First-principles data

Crystal & Symmetry & System & Functional & Distance from the Pt atom to its nearest neighbour, Te (charge +4) [Å] & Distance from the Pt atom to its nearest neighbour, As (charge +3) [Å] & Distance from the Pt atom to its nearest neighbour, As (charge +2) [Å] & Distance from the Pt atom to its nearest neighbour, As (charge 0) [Å] \\
\hline
α-As$_{2}$Te$_{3}$ & C2/m, No. 12 & platinum at an interstitial site & r2SCAN+rVV10 & 2.70 & 2.46 & 2.47 & 2.47 \\